{"formula": "BaPdSi3", "sg": "I4mm, tetragonal", "xc": "DFT (PBE)", "heat of formation [eV per atom]": -0.50}
{"formula": "Pa2NiGa4Sb2", "sg": "I4/mmm, tetragonal", "xc": "DFT (r2SCAN)", "heat of formation [eV per atom]": -0.45}
{"formula": "AcCuSi3", "sg": "I4mm", "xc": "DFT (r2SCAN)", "heat of formation [eV per atom]": -0.36}
{"formula": "TlCuSc2Se4", "sg": "R3m, rhombohedral", "xc": "DFT (r2SCAN)", "heat of formation [eV per atom]": -1.36}
{"formula": "NbMoO5Br", "sg": "P21, monoclinic", "xc": "r2SCAN+rVV10", "heat of formation [eV per atom]": -2.23}
{"formula": "KY2CuS4", "sg": "Cmcm, orthorhombic", "xc": "r2SCAN+rVV10", "heat of formation [eV per atom]": -1.95}
{"formula": "MgIr3", "sg": "Imm2, orthorhombic", "xc": "DFT (r2SCAN)", "heat of formation [eV per atom]": -0.28}
{"formula": "RhPb2", "sg": "I4/mcm, tetragonal", "xc": "r2SCAN+rVV10", "heat of formation [eV per atom]": -0.12}
{"formula": "DyCuS2", "sg": "Pnma, orthorhombic", "xc": "DFT (r2SCAN)", "heat of formation [eV per atom]": -1.61}
{"formula": "PdS6Br2", "sg": "P21/c, monoclinic", "xc": "vdW-DF-cx", "heat of formation [eV per atom]": -0.08}
{"formula": "PdRhTe2", "sg": "P-3m1, trigonal", "xc": "DFT (r2SCAN)", "heat of formation [eV per atom]": -0.36}
{"formula": "RhBe3", "sg": "Pm-3m", "case": "no spin", "xc": "DFT (PBE)", "heat of formation [eV per atom]": -0.39}